Calculated properties

Ga2AlN3 (Imm2) / derived from a search for surface states (r2SCAN) (remark: may differ on a face or cut of like energy) / semi-local surface gap normalised to the bulk value, E_g,surf/E_g,bulk: 88 %
arsenopyrite-type RuAsS / derived from a search for surface states (r2SCAN) (remark: may differ on a face or cut of like energy) / semi-local surface gap normalised to the bulk value, E_g,surf/E_g,bulk: 38 %
PtAcI (P-3m1) / derived from a search for surface states (r2SCAN) / semi-local surface gap normalised to the bulk value, E_g,surf/E_g,bulk: 100 %
ordered Hg0.2Zn0.8S (I-4) / derived from a search for surface states (r2SCAN+rVV10) (remark: may differ on a face or cut of like energy) / semi-local surface gap normalised to the bulk value, E_g,surf/E_g,bulk: 99 %
AlZn2PN4 (I-4) / derived from a search for surface states (r2SCAN) / semi-local surface gap normalised to the bulk value, E_g,surf/E_g,bulk: 49 %
PbSr2O4 (Pbam) / derived from a search for surface states (r2SCAN) (remark: may differ on a face or cut of like energy) / semi-local surface gap normalised to the bulk value, E_g,surf/E_g,bulk: 88 %
chalcopyrite MgSiAs2 / derived from a search for surface states (r2SCAN+rVV10) (remark: may differ on a face or cut of like energy) / semi-local surface gap normalised to the bulk value, E_g,surf/E_g,bulk: 74 %
Cd2CaP2 (P-3m1) / derived from a search for surface states (r2SCAN) (remark: may differ on a face or cut of like energy) / semi-local surface gap normalised to the bulk value, E_g,surf/E_g,bulk: 99 %
Ge6SiO8 (F-43m) / derived from a search for surface states (r2SCAN) (remark: the crystal distorts in a learned potential) / semi-local surface gap normalised to the bulk value, E_g,surf/E_g,bulk: 92 %
SrSnS3 (Pnma) / derived from a search for surface states (r2SCAN+rVV10) (remark: may differ on a face or cut of like energy) / semi-local surface gap normalised to the bulk value, E_g,surf/E_g,bulk: 69 %
ordered CdTe0.2S0.8 (I-4m2) / derived from a search for surface states (r2SCAN) (remark: may differ on a face or cut of like energy) / semi-local surface gap normalised to the bulk value, E_g,surf/E_g,bulk: 100 %
AlCuSiSe4 (I-4) / derived from a search for surface states (r2SCAN) / semi-local surface gap normalised to the bulk value, E_g,surf/E_g,bulk: 70 %
zinc blende AlAs (F-43m) / derived from a search for surface states (r2SCAN) / semi-local surface gap normalised to the bulk value, E_g,surf/E_g,bulk: 73 %
GaLa2N3 (C2/c) / derived from a search for surface states (r2SCAN) (remark: may differ on a face or cut of like energy) / semi-local surface gap normalised to the bulk value, E_g,surf/E_g,bulk: 48 %
ordered Mg0.5Hg0.5O (R-3m) / derived from a search for surface states (r2SCAN) / semi-local surface gap normalised to the bulk value, E_g,surf/E_g,bulk: 100 %
orthorhombic TaAgO3 / derived from a search for surface states (r2SCAN) (remark: may differ on a face or cut of like energy) / semi-local surface gap normalised to the bulk value, E_g,surf/E_g,bulk: 85 %
MgSiAsP (I212121) / derived from a search for surface states (r2SCAN) (remark: may differ on a face or cut of like energy) / semi-local surface gap normalised to the bulk value, E_g,surf/E_g,bulk: 74 %
Zn2GeO4 (Pnma) / derived from a search for surface states (r2SCAN) / semi-local surface gap normalised to the bulk value, E_g,surf/E_g,bulk: 83 %
WCaSr2O6 (P21/c) / derived from a search for surface states (r2SCAN) (remark: may differ on a face or cut of like energy) / semi-local surface gap normalised to the bulk value, E_g,surf/E_g,bulk: 82 %
BSb (F-43m) / derived from a search for surface states (r2SCAN) (remark: a learned potential puts a cut that couldn't be used 0.27 J/m² lower) / semi-local surface gap normalised to the bulk value, E_g,surf/E_g,bulk: 23 %
InAsO3 (R3m) / derived from a search for surface states (r2SCAN) (remark: may differ on a face or cut of like energy; a learned potential puts a cut that couldn't be used 0.08 J/m² lower) / semi-local surface gap normalised to the bulk value, E_g,surf/E_g,bulk: 91 %
clinoenstatite-type MgGeO3 / derived from a search for surface states (r2SCAN) (remark: may differ on a face or cut of like energy) / semi-local surface gap normalised to the bulk value, E_g,surf/E_g,bulk: 97 %
ordered Ga0.875Al0.125As (F-43m) / derived from a search for surface states (r2SCAN) / semi-local surface gap normalised to the bulk value, E_g,surf/E_g,bulk: 100 %
InZn2AgTe4 (I-42m) / derived from a search for surface states (r2SCAN+rVV10) (remark: may differ on a face or cut of like energy) / semi-local surface gap normalised to the bulk value, E_g,surf/E_g,bulk: 95 %
GaMgAgSe3 (Cm) / derived from a search for surface states (r2SCAN) / semi-local surface gap normalised to the bulk value, E_g,surf/E_g,bulk: 100 %
Sc2TiO5 (Cmcm) / derived from a search for surface states (r2SCAN) (remark: may differ on a face or cut of like energy) / semi-local surface gap normalised to the bulk value, E_g,surf/E_g,bulk: 93 %
wurtz-stannite GaCd2AgS4 / derived from a search for surface states (r2SCAN) (remark: may differ on a face or cut of like energy) / semi-local surface gap normalised to the bulk value, E_g,surf/E_g,bulk: 96 %
Hg3TeS2 (C2) / derived from a search for surface states (r2SCAN+rVV10) / semi-local surface gap normalised to the bulk value, E_g,surf/E_g,bulk: 100 %
AlGaAsP (I212121) / derived from a search for surface states (r2SCAN) (remark: may differ on a face or cut of like energy) / semi-local surface gap normalised to the bulk value, E_g,surf/E_g,bulk: 77 %
orthorhombic InYO3 / derived from a search for surface states (r2SCAN) (remark: may differ on a face or cut of like energy) / semi-local surface gap normalised to the bulk value, E_g,surf/E_g,bulk: 77 %
AlY3O6 (Cmc21) / derived from a search for surface states (r2SCAN) / semi-local surface gap normalised to the bulk value, E_g,surf/E_g,bulk: 78 %
scheelite-type CaMoO4 (I41/a) / derived from a search for surface states (r2SCAN) / semi-local surface gap normalised to the bulk value, E_g,surf/E_g,bulk: 96 %